With r2SCAN+rVV10, we obtain for a free-standing (-101) film of 3 cation layers cut from monoclinic (P21/c) HfO2 (bare) (remark: not checked against measurements; the film left that phase as it relaxed, and what it became depends on the search) a mean cation Bader charge in cation layer 1 (counted from the surface, mean of both faces) of 2.59 e and a mean cation Bader charge in cation layer 2 (counted from the surface, mean of both faces) of 2.62 e.
With r2SCAN+rVV10, we obtain for a Pca2_1 ZrO2 (100) slab in vacuum (6 cation layers) (polar along c, 1 × (2 N in place of 3 O) on each face of the 26 Å² cell) (remark: not checked against measurements) a mean cation Bader charge in cation layer 1 (counted from the face with the higher vacuum level) of 2.46 e, a mean cation Bader charge in cation layer 2 (counted from the face with the higher vacuum level) of 2.54 e, a mean cation Bader charge in cation layer 3 (counted from the face with the higher vacuum level) of 2.68 e, a mean cation Bader charge in cation layer 4 (counted from the face with the higher vacuum level) of 2.68 e, a mean cation Bader charge in cation layer 5 (counted from the face with the higher vacuum level) of 2.54 e and a mean cation Bader charge in cation layer 6 (counted from the face with the higher vacuum level) of 2.46 e.
With r2SCAN+rVV10, we obtain for a free-standing (-111) film of 5 cation layers cut from monoclinic (P21/c) Hf0.5Zr0.5O2 (Hf and Zr in alternate planes, with 4 H2O taken up on each face per 44 Å² cell) (remark: not checked against measurements; some molecules are loosely bound and turn easily; sensitive to the arrangement of H) a mean cation Bader charge in cation layer 1 (counted from the face with the higher vacuum level) of 2.67 e, a mean cation Bader charge in cation layer 2 (counted from the face with the higher vacuum level) of 2.67 e, a mean cation Bader charge in cation layer 3 (counted from the face with the higher vacuum level) of 2.67 e, a mean cation Bader charge in cation layer 4 (counted from the face with the higher vacuum level) of 2.67 e and a mean cation Bader charge in cation layer 5 (counted from the face with the higher vacuum level) of 2.67 e.